gas-phase reaction HfCpCl3 + cyclo[CH2SiH2CH2SiH2] → Hf(CH2SiH2CH2SiH2(cyclo[CHCHCHCHCH]))Cl3, second reactant: a molecular model of a carbosilane ring of two Si; surface modeled: a low-k organosilicate / ωB97X-D3(BJ) (remark: another of the model's groups binds in the highest saddle, which may lie too low) / ΔZPE‡ (singlet, relative to separated reactants): 4.6 kJ/mol